Ca3Ga2Ge4O14 (calcium gallogermanate) (space group C2, monoclinic) by r2SCAN -> lattice thermal conductivity along the most conductive direction at 300 K (BTE, r2SCAN) 1.62 W/(m K)